Computed values

Task: estimate the hybrid DFT (HSE06) result for C22H22Cl2CuN2O8S2 (P-1).
Answer: sizes of the largest moments within atomic spheres (Cu) 0.65 μB

Q: What does hybrid DFT (HSE06) give for MoFeO4 (P2/c)?
A: The sizes of the largest moments within atomic spheres (Fe) is 3.43 μB.

Task: estimate the hybrid DFT (HSE06) result for U3O8 (Cmcm).
Answer: sizes of the largest moments within atomic spheres (U) 0.88 μB

Q: What does hybrid DFT (HSE06) give for CuYbK2Cl6 (Fm-3m)?
A: The sizes of the largest moments within atomic spheres (Yb) is 0.97 μB.

Q: What does hybrid DFT (HSE06) give for Mn2LaCaO6 (Pmn21)?
A: The sizes of the largest moments within atomic spheres (Mn) is 3.13 μB.
As measured, La0.5Ca0.5MnO3 (alloy, Pnma) has an ordered moment of 3.83 μB (for Mn, 100 K, arrested ferromagnetic phase, cooled in 7 T, warmed in 3 T, neutron diffraction).

Q: What does hybrid DFT (HSE06) give for FeCsI3 (C2/c)?
A: The sizes of the largest moments within atomic spheres (Fe) is 3.64 μB.

Q: What does hybrid DFT (HSE06) give for RhNi2Ag3O6 (C2/m)?
A: The sizes of the largest moments within atomic spheres (Ni) is 1.57 μB, the sizes of the largest moments within atomic spheres (Rh) is 0.61 μB and the sizes of the largest moments within atomic spheres (Ag) is 0.12 μB.

Q: What does hybrid DFT (HSE06) give for PtMnBa2O6 (P-3m1)?
A: The sizes of the largest moments within atomic spheres (Mn) is 2.62 μB.

Task: estimate the hybrid DFT (HSE06) result for PdMgCsF6 (Imma).
Answer: sizes of the largest moments within atomic spheres (Pd) 0.60 μB

Task: estimate the hybrid DFT (HSE06) result for FeSb4O12 (P1).
Answer: sizes of the largest moments within atomic spheres (Fe) 3.97 μB and sizes of the largest moments within atomic spheres (O) 0.81 μB

Task: estimate the hybrid DFT (HSE06) result for URb2OCl5 (I4mm).
Answer: sizes of the largest moments within atomic spheres (U) 0.77 μB

Task: estimate the hybrid DFT (HSE06) result for ZnNiP4O12 (C2/c).
Answer: sizes of the largest moments within atomic spheres (Ni) 1.75 μB

Q: What does hybrid DFT (HSE06) give for CrS2IO8 (C2/m)?
A: The sizes of the largest moments within atomic spheres (Cr) is 2.45 μB.

Task: estimate the hybrid DFT (HSE06) result for Pt3LaBa4O12 (C2/m).
Answer: sizes of the largest moments within atomic spheres (Pt) 0.14 μB

Task: estimate the hybrid DFT (HSE06) result for CuRb3Cl5 (Ibam).
Answer: sizes of the largest moments within atomic spheres (Cu) 0.69 μB

Task: estimate the hybrid DFT (HSE06) result for Ag2NiCl4 (Cmmm).
Answer: sizes of the largest moments within atomic spheres (Ni) 1.70 μB

Q: What does hybrid DFT (HSE06) give for V2CrO5 (Cc)?
A: The sizes of the largest moments within atomic spheres (Cr) is 2.45 μB and the sizes of the largest moments within atomic spheres (V) is 1.45 μB.

Q: What does hybrid DFT (HSE06) give for MoCoSr2O6 (P-1)?
A: The sizes of the largest moments within atomic spheres (Co) is 2.63 μB.

Task: estimate the hybrid DFT (HSE06) result for Cr3TeI6Br (P3m1).
Answer: sizes of the largest moments within atomic spheres (Cr) 3.26 μB, sizes of the largest moments within atomic spheres (Te) 0.37 μB and sizes of the largest moments within atomic spheres (I) 0.11 μB

Q: What does hybrid DFT (HSE06) give for CrKRb2F6 (I4/m)?
A: The sizes of the largest moments within atomic spheres (Cr) is 2.43 μB.

Q: What does hybrid DFT (HSE06) give for CrCa2AsO6 (P21/m)?
A: The sizes of the largest moments within atomic spheres (Cr) is 2.37 μB.

Task: estimate the hybrid DFT (HSE06) result for CeLa2N3 (C2/c).
Answer: sizes of the largest moments within atomic spheres (Ce) 0.79 μB

Q: What does hybrid DFT (HSE06) give for V3CrMg2O11 (P-1)?
A: The sizes of the largest moments within atomic spheres (Cr) is 2.37 μB.

Q: What does hybrid DFT (HSE06) give for VK2CsF6 (P21/c)?
A: The sizes of the largest moments within atomic spheres (V) is 1.55 μB.